- amorphous indium tin oxide (In:Sn = 5:1 in atomic ratio) with interstitial hydrogen, sample #5, 155 atoms: r²SCAN (remark: a learned potential made the glass; not checked against measurements) ⟨E⟩ over all O sites minus E of the most stable configuration found, charge state +1 0.84 eV, root-mean-square deviation of the site energy from its mean over all O sites, q = +1 0.34 eV